First-principles data

CoNi₇Si₈ (01-1) (P-1), Ni-terminated, with Si, Si and Ni beneath by DFT-r2SCAN -> work function 4.75 eV
CuAl (110) (P2₁/m), Al-terminated, with Al and 2 Cu beneath by DFT-r2SCAN -> work function 4.27 eV
TbRh₂B₂C (001) (I4/mmm), TbC-terminated, with B beneath by DFT-r2SCAN -> work function 3.71 eV
Ba₃ZrRuO₇ (101) (I4mm), terminated by a half-occupied layer of Ba, with O, Ba and O beneath by DFT-r2SCAN -> work function 2.59 eV
Tm₂ReB₆ (010) (Pbam), B-terminated, with B beneath by DFT-r2SCAN -> work function 4.77 eV
Fe₃GaGe₂ (0001) (P6/mmm), Fe₃Ga-terminated, with 2 Ge beneath by DFT-r2SCAN -> work function 5.15 eV
Zr₂InN (0001) (R-3m), In-terminated, with Zr beneath by DFT-r2SCAN -> work function 4.02 eV
V₂Fe₃Ge₂ (10-11) (R3m), V-terminated, with Fe, Ge, Fe, V and Fe beneath by DFT-r2SCAN -> work function 3.67 eV
EuAg5 (P6/mmm), (10-10) surface, ending in half a plane of Ag over 2 Ag by DFT-r2SCAN -> work function 4.18 eV
Nb₂CP MAX phase (10-11), P-terminated, with Nb and C beneath by DFT-r2SCAN -> work function 4.35 eV
Heusler Co₂FeGe (110) (Fm-3m), Co₂FeGe-terminated, with Co₂FeGe beneath by DFT-r2SCAN -> work function 4.74 eV
Ti₃Ru₄Zn (01-12) (R-3m), terminated by a half-occupied layer of Ti, with 2 Ru beneath by DFT-r2SCAN -> work function 3.68 eV
Mg3Ta2Al18 (Fd-3m), (100) surface, ending in Mg (out of MgAl4) over 4 Al by DFT-r2SCAN -> work function 4.20 eV
Sc₂MgPd₄Al (001) (P4/mmm), terminated by 2 Pd, with ScAl beneath by DFT-r2SCAN -> work function 4.59 eV
Cu3AsSeS3 (Cm), (001) surface, ending in CuAs over 2 S by DFT-r2SCAN -> work function 4.62 eV
nickelphosphide (Ni₃P), (100) facet, Ni-terminated, with P beneath by DFT-r2SCAN -> work function 4.77 eV